Computed values

Task: estimate the PBE0-D3(BJ)//ωB97X-D3(BJ) result for dissociative electron attachment to gas-phase RuCl$_{2}$ yielding RuCl⁻ + Cl (remark: not checked against measurements).
Answer: thermochemical threshold energy at 0 K 2.67 eV

Task: estimate the B2GP-PLYP-D3(BJ)//ωB97X-D3(BJ) result for electron-impact cracking of CH$_{2}$FCH$_{2}$ gas to C$_{2}$H$_{4}$⁺ + F + 2e⁻ (parent molecule: 2-fluoroethyl radical) (remark: not checked against measurements).
Answer: thermochemical threshold energy at 0 K 12.26 eV

Task: estimate the r2SCAN-D4//ωB97X-D3(BJ) result for the gas-phase ion-pair formation e⁻ + MoCpH(CO)2 → MoCp(CO)2⁺ + H⁻ + e⁻ (remark: not checked against measurements; a ground state's spin is unsure).
Answer: thermochemical threshold energy at 0 K 9.01 eV

Q: What does PBE0-D3(BJ)//ωB97X-D3(BJ) give for electron-impact cracking of Ti(SiCl$_{3}$)Cl$_{3}$ gas to Ti(SiCl$_{3}$)Cl$_{2}$⁺ + Cl + 2e⁻ (remark: not checked against measurements; a ground state's spin is unsure)?
A: The thermochemical threshold energy at 0 K is 11.62 eV.

Task: estimate the B2GP-PLYP-D3(BJ)//ωB97X-D3(BJ) result for the gas-phase ion-pair formation e⁻ + Rh(EtCp)(CO)2 → Rh(CO)2⁺ + EtCp⁻ + e⁻ (remark: not checked against measurements; a ground state's spin is unsure).
Answer: thermochemical threshold energy at 0 K 10.38 eV

Task: estimate the PBE0-D3(BJ)//ωB97X-D3(BJ) result for the gas-phase ion-pair formation e⁻ + RhCp(CO)(PF3) → RhCp(CO)⁺ + PF3⁻ + e⁻ (remark: not checked against measurements).
Answer: thermochemical threshold energy at 0 K 9.42 eV

Task: estimate the ωB97M-V//ωB97X-D3(BJ) result for the gas-phase dissociative ionization e⁻ + CrF5 → CrF4 + F⁺ + 2 e⁻ (remark: not checked against measurements).
Answer: thermochemical threshold energy at 0 K 18.41 eV

Task: estimate the B2GP-PLYP-D3(BJ)//ωB97X-D3(BJ) result for the gas-phase dissociative electron attachment e⁻ + PHMe2 → PMe2 + H⁻ (remark: not checked against measurements).
Answer: thermochemical threshold energy at 0 K 2.77 eV

Task: estimate the PBE0-D3(BJ)//ωB97X-D3(BJ) result for the process ICl(g) + e⁻ → I(g) + Cl⁺(g) + 2e⁻ (remark: not checked against measurements).
Answer: thermochemical threshold energy at 0 K 15.10 eV

Task: estimate the r2SCAN-D4//ωB97X-D3(BJ) result for the gas-phase dissociative electron attachment e⁻ + SnMe(NH2)2 → Sn(NH2)2⁻ + CH3 (remark: not checked against measurements).
Answer: thermochemical threshold energy at 0 K 0.63 eV

Q: What does ωB97M-V//ωB97X-D3(BJ) give for the gas-phase dissociative ionization e⁻ + GeMe3(NHtBu) → GeMe3 + NHtBu⁺ (rearranged) + 2 e⁻ (remark: not checked against measurements)?
A: The thermochemical threshold energy at 0 K is 8.44 eV.

Task: estimate the ωB97M-V//ωB97X-D3(BJ) result for dissociative electron attachment to gas-phase PtCl(CO) yielding Pt(CO)⁻ + Cl (remark: not checked against measurements; unsure, as CCSD(T) disagrees).
Answer: thermochemical threshold energy at 0 K 2.34 eV

Task: estimate the r2SCAN-D4//ωB97X-D3(BJ) result for the gas-phase dissociative ionization e⁻ + SiMe3(acac) → SiMe3 + acac⁺ (rearranged) + 2 e⁻ (acac: acetylacetonato) (remark: not checked against measurements).
Answer: thermochemical threshold energy at 0 K 12.37 eV

Q: What does r2SCAN-D4//ωB97X-D3(BJ) give for the gas-phase ion-pair formation e⁻ + SiMe3(OMe) → SiMe3⁺ + OCH3⁻ + e⁻ (remark: not checked against measurements)?
A: The thermochemical threshold energy at 0 K is 9.61 eV.

Task: estimate the B2GP-PLYP-D3(BJ)//ωB97X-D3(BJ) result for SiH$_{3}$⁻ formation from Rh(SiH$_{3}$)(CO)$_{2}$ by gas-phase DEA with loss of neutral Rh(CO)$_{2}$ (remark: not checked against measurements).
Answer: thermochemical threshold energy at 0 K 1.79 eV

Q: What does ωB97M-V//ωB97X-D3(BJ) give for the gas-phase dissociative electron attachment e⁻ + ScCp2 → ScCp + Cp⁻ (remark: not checked against measurements)?
A: The thermochemical threshold energy at 0 K is 2.78 eV.

Q: What does ωB97M-V//ωB97X-D3(BJ) give for the gas-phase dissociative electron attachment e⁻ + AlMe(CF3) → Al(CF3)⁻ + CH3 (remark: not checked against measurements)?
A: The thermochemical threshold energy at 0 K is 1.20 eV.

Task: estimate the ωB97M-V//ωB97X-D3(BJ) result for the gas-phase dissociative electron attachment e⁻ + SiF2(SH) → SiF2⁻ + SH (remark: not checked against measurements).
Answer: thermochemical threshold energy at 0 K 1.40 eV

Task: estimate the B2GP-PLYP-D3(BJ)//ωB97X-D3(BJ) result for the gas-phase dissociative ionization e⁻ + Ti(NMe2)(OH) → Ti(NMe2) + OH⁺ + 2 e⁻ (remark: not checked against measurements; a ground state's spin is unsure).
Answer: thermochemical threshold energy at 0 K 18.24 eV

Task: estimate the ωB97M-V//ωB97X-D3(BJ) result for the gas-phase ion-pair formation e⁻ + IrCp(CO) → Ir(CO)⁺ + Cp⁻ + e⁻ (remark: not checked against measurements; a ground state's spin is unsure).
Answer: thermochemical threshold energy at 0 K 9.80 eV

Q: What does B2GP-PLYP-D3(BJ)//ωB97X-D3(BJ) give for the BBr$_{3}$⁺ + CO + 2e⁻ channel in electron ionization of gas-phase BBr$_{3}$(CO) (remark: not checked against measurements)?
A: The thermochemical threshold energy at 0 K is 10.39 eV.

Task: estimate the ωB97M-V//ωB97X-D3(BJ) result for dissociative ionization of gaseous Ga(SiH$_{3}$)$_{3}$ by electron impact to give Ga(SiH$_{3}$)$_{2}$ + SiH$_{3}$⁺ + 2 e⁻ (remark: not checked against measurements).
Answer: thermochemical threshold energy at 0 K 10.81 eV

Q: What does B2GP-PLYP-D3(BJ)//ωB97X-D3(BJ) give for dissociative electron attachment to gas-phase TiBr$_{4}$ yielding TiBr$_{3}$⁻ + Br (remark: not checked against measurements)?
A: The thermochemical threshold energy at 0 K is 1.36 eV.

Q: What does r2SCAN-D4//ωB97X-D3(BJ) give for the gas-phase ion-pair formation e⁻ + BH2(PH3) → BH(PH3)⁺ + H⁻ + e⁻ (remark: not checked against measurements)?
A: The thermochemical threshold energy at 0 K is 10.61 eV.

Task: estimate the PBE0-D3(BJ)//ωB97X-D3(BJ) result for dissociative electron attachment to gas-phase BBrI$_{2}$ yielding BI$_{2}$⁻ + Br (remark: not checked against measurements).
Answer: thermochemical threshold energy at 0 K 2.41 eV

Task: estimate the ωB97M-V//ωB97X-D3(BJ) result for the gas-phase dissociative electron attachment e⁻ + Co(EtCp)H → Co(EtCp)⁻ + H (remark: not checked against measurements).
Answer: thermochemical threshold energy at 0 K 2.37 eV

Q: What does ωB97M-V//ωB97X-D3(BJ) give for the gas-phase dissociative electron attachment e⁻ + MgH(NMe2) → MgH⁻ + NMe2 (remark: not checked against measurements)?
A: The thermochemical threshold energy at 0 K is 2.12 eV.

Task: estimate the B2GP-PLYP-D3(BJ)//ωB97X-D3(BJ) result for dissociative electron capture by gaseous Ge(GeH$_{3}$)Cl$_{3}$ to form the GeCl$_{3}$⁻ anion and neutral GeH$_{3}$ (remark: not checked against measurements).
Answer: thermochemical threshold energy at 0 K -0.84 eV

Q: What does r2SCAN-D4//ωB97X-D3(BJ) give for the gas-phase dissociative ionization e⁻ + WO2(NMe2)2 → WO2(NMe2) + NMe2⁺ + 2 e⁻ (remark: not checked against measurements; a ground state's spin is unsure; the ion is taken intact, though it has a lower isomer)?
A: The thermochemical threshold energy at 0 K is 12.32 eV.

Task: estimate the B2GP-PLYP-D3(BJ)//ωB97X-D3(BJ) result for dissociative electron ionisation of an isolated WCl$_{3}$(NH$_{2}$) molecule giving neutral WCl$_{2}$(NH$_{2}$), Cl⁺ and 2 outgoing electrons (remark: not checked against measurements).
Answer: thermochemical threshold energy at 0 K 16.72 eV

Task: estimate the r2SCAN-D4//ωB97X-D3(BJ) result for the gas-phase dissociative ionization e⁻ + TiCp2Cl → TiCpCl⁺ + Cp + 2 e⁻ (remark: not checked against measurements).
Answer: thermochemical threshold energy at 0 K 10.34 eV

Q: What does B2GP-PLYP-D3(BJ)//ωB97X-D3(BJ) give for the gas-phase dissociative electron attachment e⁻ + Mo(allyl)(CO)2 → Mo(CO)2 + allyl⁻ (remark: not checked against measurements; a ground state's spin is unsure)?
A: The thermochemical threshold energy at 0 K is 2.66 eV.